Calculated properties

| Formula | System | Functional | Remark | net growth per cycle of molybdenum at a deposition temperature of 100 °C [atoms/nm²] |
|---|---|---|---|---|
| AB-type thermal ALD of Mo on Mo(110) (A = Mo(C₆H₆)₂, B = 1,3-cyclohexadiene) | doses: 10 Pa for 2 s then 100 Pa for 10 s, with 5 s purges, chd: 1,3-cyclohexadiene | a mean-field microkinetic model on RPBE//rev-vdW-DF2 (worse than guessing on published processes) | this model missed its lab check; the model has no sink for the precursor's carbon, so any that stays limits growth; unlimited, CVD-like growth from an endless supply of gas, with solid Mo2C favoured | 2.8 |